Calculated properties

| compound | symmetry | case | theory | remark | d_NN(As–F) at q = +3 [angstrom] | As dopant offset from the lattice site at q = +3 [angstrom] | d_NN(As–F) at q = +1 [angstrom] | As dopant offset from the lattice site at q = +1 [angstrom] | d_NN(As–F) at q = 0 [angstrom] | As dopant offset from the lattice site at q = 0 [angstrom] |
|---|---|---|---|---|---|---|---|---|---|---|
| rutile MgF2 | P42/mnm | As on Mg's site | DD-RSH-CAM | this charge state isn't settled | 1.69 | 0.01 | 2.00 | 0.02 | 2.06 | 0.00 |